Computed values

We ran r2SCAN on a Ga atom (bonded to 4 O; 3.67 Å from the defect) at an O vacancy holding one H (charge +1; as H on metal; the missing O was bonded to 2 Ga and 2 Zn; nearest metals Zn at 1.7 Å, Ga at 1.9 Å, Ga at 2.3 Å, Zn at 2.4 Å and Ga at 3.4 Å) in amorphous In-Ga-Zn-O (In:Ga:Zn = 1:3:2) (remark: such values missed their lab check; a learned potential made the glass) and found that its ⁷¹Ga C_Q is -14.6 MHz and its EFG asymmetry parameter η is 0.79.

We ran r²SCAN+rVV10 on the reaction O-H* + SnBr4 → O-SnBr3* + HBr (first ligand exchange) on α-cristobalite SiO2(101) slab with 4.9 single Si–OH groups per square nanometer of surface (in-plane supercell area of 1.63 nm²) (remark: this method missed its lab check on barriers) and found that its activation energy Ea measured from the adsorbed state is 0.77 eV, its ΔE‡ relative to separated reactants is 0.17 eV, its reverse barrier from the adsorbed products is 0.21 eV and its overall energy barrier including desorption (largest rise from any state to a subsequent one) is 1.09 eV.

We ran RPBE//r²SCAN+rVV10 on the reaction OH* + EtOH → OEt* + H2O (surface group's replacement) on hydroxylated β-Ga2O3(010) with a terminal-OH coverage of 5.8 per nm² and a bridging-OH coverage of 5.8 per nm² (A = 1.37 nm² per surface cell) (remark: not checked against measurements; the barrier may be largely the molecule's release from another site) and found that its Ea from the adsorbed state is 0.59 eV, its apparent activation energy (TS relative to the separated reactants) is 0.58 eV, its reverse barrier from the adsorbed products is 0.59 eV and its overall energy barrier including desorption (largest rise from any state to a later one) is 0.59 eV.

We ran RPBE//r²SCAN+rVV10 on the etch reaction ScF3(s) + 2 C2H6(g) → ScF(C2H5)2(g) + 2 HF(g) of periodic bulk crystal of ScF3 in Pm-3m (remark: only r2SCAN+rVV10 has a lab check's verdict) and found that its overall reaction energy per removed atom is 7.78 eV.

When O at an interstitial site near the interface between HfO2/SiO2 and strained Si0.5Ge0.5(001) (in-plane lattice parameter of Si) (0.8 Å into the amorphous SiO2 from interface 1, the upper (001) face of Si0.5Ge0.5 against SiO2, bonded to 2 Si at charge 0, bonded to 2 Si at charge -2, Fermi level at the VBM of Si0.5Ge0.5, against O2 molecules) is calculated with HSE06 (remark: one site in one model; includes a wider rearrangement of the stack; its rebonding leaves an atom further out short of a bond; not converged with the cell's size; its depth differs with its charge; not checked against measurements), the formation energy of the -2 charge state is -0.95 eV.

We ran HSE06 ΔSCF on r²SCAN+rVV10 geometries on a surface Ga atom (bonded to 3 N, and to O of the adsorbate; 1.9 Å below the adsorbate-free surface's top heavy atom) beside reacted O3 (split into H2NO (with NH2 from the slab, with no bond to the surface) and O2 (on Ga)) on (10-10) surface of GaN with one NH2 group bound to each outermost gallium atom and one hydrogen atom to each outermost nitrogen atom (adsorbate coverage of 1.01 per nm²) (remark: its lab check passed, but had no case like this; its calibration, in a metal, may not carry over; other products may be lower) and found that its Ga 2p3/2 binding energy (referenced to the vacuum level of the adsorbate-free surface, calibrated to one measured line) is 1121.30 eV.

When the Al–C complex (Al_Hf–C_O) in HfZrO4 (hafnium zirconate) in #7 (polar orthorhombic phase, Hf and Zr in alternate (001) planes, charge 0, spin 1/2, on the O site with 2 Hf and 1 Zr at a mean 2.11 Å, about C1 symmetry, nucleus: Hf with 7 O at 2.09 to 2.28 Å, 3.11 Å from the atom with the most spin) is calculated with HSE06 (remark: the isotropic part lacks core polarization), the ¹⁷⁷Hf principal hyperfine coupling constant (smallest in magnitude) is 21.8 MHz, the ¹⁷⁷Hf HFC principal value Aii (second largest in magnitude) is 21.9 MHz and the largest-magnitude principal value of the ¹⁷⁷Hf hyperfine tensor is 25.3 MHz.

We ran r2SCAN on an extra Pd atom in amorphous MoN (relaxed from the largest voids, mean over sites) (remark: a learned potential made the glass) and found that its Bader charge of Pd at its equilibrium site is 0.03 e, its Bader volume of Pd at its equilibrium site is 15.7 Å³, its magnetic moment on Pd at its relaxed site is 0 μ_B and its dNN of Pd at its relaxed site is 2.12 Å.

When CC(O)CHC(CF2)O* → CC(O)CHC(CF)O* + F* on Al/Cu-terminated η2-CuAl(001) (axes b < c < a) is calculated with harmonic transition-state theory on rev-vdW-DF2 (remark: this method missed its lab check on barriers; the surface itself rearranges), the log10 of the forward rate constant in s⁻¹ at 200 °C is 11.2, the log10 of the forward rate constant in s⁻¹ at 300 °C is 11.5, the log10 of the forward rate constant in s⁻¹ at 400 °C is 11.7 and the log10 of the reverse rate constant in s⁻¹ at 300 °C, per site at unit coverages is -3.0.

We ran harmonic transition-state theory on optB88-vdW//rev-vdW-DF2 on the reaction TiF3* → TiF2* + F* on Si/Ti-terminated C54-TiSi2(131) (axes a < b < c) (remark: the same calculation in rev-vdW-DF2 missed its lab check on barriers) and found that its log10 of the forward rate constant in s⁻¹ at 200 °C is 1.7, its log10 of the forward rate constant in s⁻¹ at 300 °C is 3.6, its log10 of the forward rate constant in s⁻¹ at 400 °C is 5.0 and its log10 of the reverse rate constant in s⁻¹ at 300 °C, per site at unit coverages is 3.3.

We ran LAK on r²SCAN geometries on a Zn atom (bonded to 4 O; 2.76 Å from the defect) at an O vacancy holding one H (charge -1; as H on metal; the missing O was bonded to 2 Ga and 2 Zn; nearest metals Ga at 1.7 Å, Zn at 2.1 Å, Ga at 2.3 Å, Zn at 2.4 Å and Zn at 2.8 Å) in Ga-Zn-O in the amorphous phase (Ga:Zn at. ratio 1:1) (remark: such values missed their lab check; a learned potential made the glass; it may ionize in a larger cell; metals trap two of the electrons) and found that its ⁶⁷Zn quadrupole coupling constant (C_Q) is -14.3 MHz.

When pristine hexagonal-phase La2O3(0001) slab after HCl adsorption at 1.7 per nm² (surface area of 1.20 nm² per cell) is calculated with r²SCAN+rVV10, the nbb,broken per simulation cell is 0.

We ran rev-vdW-DF2 on *N2H4 → *NH2NH + *H on Mo(110) predosed with iodine to 6.2 atoms nm⁻² (in-plane cell area 1.12 nm²) (remark: this method missed its lab check on clean surfaces' barriers; any barrier to entering the layer is left out) and found that its transition-state level on the energy profile, with the gas-phase reactant as zero is -0.36 eV.

When Ir(EtCp)(cod) adsorbed on Ir(111) precovered with 5.6 CO per nm² (1.61 nm² cell, cod: 1,5-cyclooctadiene) is calculated with rev-vdW-DF2 (remark: this method missed its lab check on clean surfaces), the energy of adsorption (negative = exothermic) is -1.42 eV and the adsorption energy penalty vs. the clean surface (positive = weaker binding) is -0.08 eV.

When gaseous Si(OMe)3(StBu) (name: (tert-butanethiolato)trimethoxysilane) is calculated with binary-encounter-Bethe (BEB) theory on G0W0 levels//ωB97X-D3(BJ) (remark: not checked against measurements), the σ_ion (total, electron impact, 70 eV) is 32.8 Å², the σ_ion (total, electron impact, 100 eV) is 32.0 Å², the σ_ion (total, electron impact, 200 eV) is 25.5 Å², the σ_ion (total, electron impact, 500 eV) is 15.0 Å² and the σ_ion (total, electron impact, 1000 eV) is 9.11 Å².

When Cu at the Mo(110)/N-terminated wurtzite AlN(000-1) coincidence interface (one solute atom per 0.84 nm², with AlN strained 1.4% and -0.6% to fit a 6:5 surface-cell match at 19.5° rotation) is calculated with RPBE (remark: the same calculation in r2SCAN missed its lab check; an idealized interface, with no sites tried inside the AlN), the Δ(2γ_int) per solute atom in the Rice-Wang model, solute on the Mo fracture surface (negative = embrittling) is -0.01 eV.

We ran r2SCAN on Cu on Ga's site with added H near the interface of amorphous SiO2 on amorphous InGaZnO4 (2.8 Å into the amorphous InGaZnO4 from interface 1) (remark: one site in one model; one charge is only metastable; the glass itself may hold the carrier; not checked against measurements) and found that its (0/-1) charge transition level above the VBM of amorphous InGaZnO4 is 1.96 eV.

When an O atom (neighbours Zn at 1.98 Å (which has 4 O), Zn at 2.05 Å (4 O), Zn at 2.05 Å (4 O), In at 2.22 Å (5 O); 2.46 Å from the defect) at an O vacancy (charge +2; the missing O was bonded to 1 In and 3 Zn; nearest metals Zn at 2.2 Å, In at 2.3 Å, Zn at 2.3 Å, Zn at 2.5 Å and Zn at 3.3 Å) in In-Zn-O in the amorphous phase (In:Zn at. ratio 1:5) is calculated with r²SCAN ΔSCF (remark: not checked against measurements; a learned potential made the glass; without the cell's charged background, about 0.2 eV higher per unit of positive charge), the O 1s core-level binding energy shift relative to the O average in the defect-free film is 0.34 eV.

When HCl* dissociation to Cl* + H* on Cl-precovered (9.1 nm⁻²) Si-terminated NbSi2(10-12) (in-plane cell area 1.53 nm²) is calculated with harmonic transition-state theory on RPBE//rev-vdW-DF2 (remark: the surface itself rearranges; the layer rearranges into a lower form than its reference; the layer has a lower arrangement that the search missed; counts from the reactant's rearranged layer; the search may have missed a lower arrangement of the layer; may include a further rebuilding of the surface), the log10 of the forward rate constant in s⁻¹ at 200 °C is -3.5, the log10 of the forward rate constant in s⁻¹ at 300 °C is -1.0 and the log10 of the forward rate constant in s⁻¹ at 400 °C is 0.7.

We ran PBEsol on a CuInP2S6-type monolayer of CuGaP2S6 (uniform polarization reversal at fixed lattice) (remark: not checked against measurements) and found that its ferroelectric reversal barrier is 188.37 meV per 10-atom cell.

We ran optB86b-vdW on ZrSSe (S-Zr-Se from the top) on ZrS2 in the AbC BcA stacking (site order bottom to top, uppercase = anion, coherently strained layers) (remark: not checked against measurements) and found that its energy of the valence band top measured from the vacuum level above is -5.885 eV and its CBM energy referenced to the top-surface vacuum level is -5.447 eV.

When C on Si's site near the interface of nitrided SiO2 on the polar faces of 4H-SiC (0.9 Å into the amorphous SiO2 from interface 2, the C face, (000-1), of 4H-SiC against nitrided SiO2, at a site bonded to 1 C + 3 O) is calculated with HSE06 (remark: one site in one model), the total spin magnetization in charge state 0 is 0.00 μ_B, the d(C–O), shortest bond of the C atom, q = 0 is 1.198 Å and the net atomic charge on the C atom from IAO population analysis, charge state 0 is 0.57 e.

We ran HSE06 on C on O's site with added H near the interface of amorphous HfO2 on amorphous InGaZn4O7 (0.2 Å into the amorphous HfO2 from interface 1) (remark: one site in one model; the passivant doesn't stay bonded at the defect) and found that its total spin magnetization in charge state +1 is 0.00 μ_B.

We ran r2SCAN on the B–F complex (B_Mg–F_O) in MgO (magnesium monoxide) (charge +2, Cs symmetry, atom: the defect's B, with 3 O and 3 Mg as neighbours) and found that its highest local vibrational mode (LVM) frequency with only this atom allowed to move is 1026 cm^-1, its Einstein wavenumber along the intermediate principal axis (all other atoms fixed) is 1003 cm^-1 and its lowest vibrational wavenumber from the single-atom partial Hessian (all other atoms frozen) is 657 cm^-1.